r²SCAN+rVV10 predicts that a-In–Hf–O (35.8 at.% In, 3.5 at.% Hf and 60.7 at.% O) (remark: a learned potential made the glass) has a harmonic vibrational heat capacity per unit mass at 500 K of 0.399 J/g·K and a harmonic vibrational heat capacity per unit mass at 600 K of 0.410 J/g·K.

r²SCAN+rVV10 predicts that amorphous Hf38La33Si29 oxide (remark: a learned potential made the glass) has an ε<sub>∞</sub> of 3.61 and a static relative permittivity of 17.0.